| Crystal | Space group | Method | Result |
|---|---|---|---|
| hexagonal Rb3Sb | - | r2SCAN+rVV10 and r2SCAN | frequency of the strongest IR mode 97 cm^-1; band strength A of the most intense IR absorption 82.8 km/mol; summed IR intensity ΣI_IR 254 km/mol; highest polar LO phonon frequency 109 cm^-1 |
| CuGa4PdSc2 | #38 | DFT (r2SCAN) | plasma frequency along the a axis 2.4 eV; b-axis plasma energy 3.8 eV; ħω_p,c 3.7 eV |